Calculated properties

Zn substituting for Al at the (112)[1-10] symmetric tilt grain boundary in θ-CuAl2 (substituting for Al 1.1 Å from the boundary plane, one solute atom per 0.83 nm²) was studied in r2SCAN meta-GGA (remark: not checked against measurements), where its segregation energy E_seg (zero: solute substituting in bulk CuAl2, negative: bound) equals -0.25 eV.